Computed values

| Formula | Space group | System | Theory | Result |
|---|---|---|---|---|
| Li₂YLuS₄ | #119 | - | r2SCAN | directionally averaged hole effective mass (harmonic mean) 0.593 m0; highest zone-center phonon frequency of the computed cell 307.6 cm-1; mixing energy relative to LiLuS₂ and LiYS₂ in the I41/amd structure 2.506 meV per atom |
| AgMg₂GaO₄ | #121 | - | optPBE-vdW | formation energy per atom -2.1 eV/atom |
| CuIn₂PSe₂ | #119 | at 8 GPa | BLYP+SOC | cell volume per atom 24 Å³/atom |
| Zr3C2 | P-3m1 | +1.5% biaxial strain in the (11-20) plane | HSE06 | calculated bandgap 0.0 eV |